Calculated properties

With rev-vdW-DF2, we obtain for SiH3SiH2SiH2 adsorbed on Ni/Si-terminated NiSi(111) a net Bader charge on the adsorbate of 0.00 e, a work function change on adsorption (one adsorbate per 1.16 nm²) of -0.28 eV and a highest harmonic wavenumber of the adsorbate of 2143 cm-1.
Calculations on the decomposition of SiICH3* to CH3* + SiI* on the Si-terminated (10-11) facet of hexagonal-phase MoSi2 with harmonic transition-state theory on r2SCAN+rVV10//rev-vdW-DF2 (remark: the same calculation in rev-vdW-DF2 missed its lab check on barriers) yield a log10 of the forward rate constant in s⁻¹ (200 °C) of -0.7, a log10 of the forward rate constant in s⁻¹ (300 °C) of 1.6, a log10 of the forward rate constant in s⁻¹ (400 °C) of 3.2 and a log10 of the backward rate constant in s⁻¹ (300 °C, per site at unit coverages) of -0.4.
With ωB97X-D3(BJ), we obtain for gaseous MoCl(CO)4⁺ (singlet, cation of: tetracarbonylchloromolybdenum) (remark: a ground state's spin is unsure) a largest C-Mo-Cl angle of 141 degrees.
With LC-ωPBE-D3(BJ)/SMD//B3LYP-D4, we obtain for the aqueous cleavage of the Ge-Ge bond of GeH(GeH3)2-GeH3 (a cluster model of germanium) by F⁻ (3 further explicit waters, etchant at 1 mol/L, direct path with no adduct) (remark: this method missed its lab check) a Gibbs energy of the reactant complex relative to the separated reactants (25 °C) of 34.9 kJ/mol, a Gibbs energy of the first transition state relative to the separated reactants (Ge-F forms and Ge-Ge breaks, 25 °C) of 164.3 kJ/mol, a Gibbs energy of the intermediate relative to the separated reactants (with the bond broken and a new group on the center, 25 °C) of 161.0 kJ/mol, a Gibbs energy of the second transition state relative to the separated reactants (Ge-O forms and H transfer, 25 °C) of 174.2 kJ/mol and a Gibbs energy of the product complex relative to the separated reactants (25 °C) of 79.9 kJ/mol.
Calculations on the ligand redistribution Si(OCH3)4(g) + SiH2Cl2(g) → SiCl(OCH3)3(g) + SiH2ClOCH3(g) with r2SCAN-D4//ωB97X-D3(BJ) (remark: not checked against measurements) yield a reaction enthalpy at 298 K of -5.0 kJ/mol.
Calculations on 4-layer WSe2 with AbA BaB AbA BaB stacking (sites lettered from the bottom, anions in capitals) with r2SCAN+rVV10 yield a lattice constant (fixed at the lone layer's) of 3.303 Å.
Calculations on SiF2I2(a) → SiFI2(a) + F(a) on the Si-terminated (110) face of Mo3Si with harmonic transition-state theory on RPBE//rev-vdW-DF2 yield a log10 of the forward rate constant in s⁻¹ (200 °C) of -1.7, a log10 of the forward rate constant in s⁻¹ (300 °C) of 0.8, a log10 of the forward rate constant in s⁻¹ (400 °C) of 2.7, a log10 of the backward rate constant in s⁻¹ (300 °C, per site at unit coverages) of -3.0 and a log10 of the reaction probability per collision from the gas (300 °C) of -12.1.
Calculations on the transition structure for the gas-phase conversion of WCl5 and Si(CH3)(OSiH3)3 into W(CH3)Cl4 and SiCl(OSiH3)3 (doublet path; second reactant: a molecular model of a methyl; surface modeled: a low-k organosilicate) with ωB97X-D3(BJ) yield a Si-Cl distance (forming bond) of 2.55 Å and a Si-Cl Mayer bond order (forming bond) of 0.48.
Calculations on the band of the antisymmetric N-H stretch of weakly hydrogen-bonded NH2 bonded to Al (6 modes per cell) at the reacting site before the step N-H* + MoO2Cl2 → N-MoO2Cl* + HCl on AlN(10-10), with one NH2 on each top Al and one H on each top N (0.9 nm² cell) with GGA-PBEsol (remark: not checked against measurements; rough, from few k-points) yield an infrared intensity (per cell, summed over both in-plane directions) of 140 km/mol.
Calculations on a loss peak (mostly the Si-H stretch of SiH bonded to three Si) in the infrared difference spectrum (after less before, reacting groups only, field normal to the surface, 20 cm-1 line width) of the step SiH2Cl2(g) → SiH2Cl* + Cl* (at two bonded surface atoms (bare Ge and bare Ge)) on otherwise H-covered Si(110) (1.3 nm² cell) with r2SCAN+rVV10 (remark: not checked against measurements; this method's intensities are noisy on Si and Ge, and weak ones by twofold or more; the product may have lower forms) yield an infrared intensity lost (per cell, as that of one line of the same height) of 26 km/mol.
Calculations on the gas-phase dissociative electron attachment e⁻ + Zr(NMe2)2(OH) → Zr(NMe2)(OH) + NMe2⁻ with PBE0-D3(BJ)//ωB97X-D3(BJ) (remark: not checked against measurements; a ground state's spin is unsure) yield a thermochemical threshold energy at 0 K of 3.51 eV.
Calculations on Si2H6_ads + Cl_ads → SiH3SiH2_ads + HCl_ads over MnP-type RhSi(011) with Si termination (cell axes b < a < c) with harmonic transition-state theory on rev-vdW-DF2 (remark: this method missed its lab check on barriers; an adsorbate has partly split; further bonds break past the saddle) yield a log10 of the backward rate constant in s⁻¹ (300 °C, per site at unit coverages) of 5.6.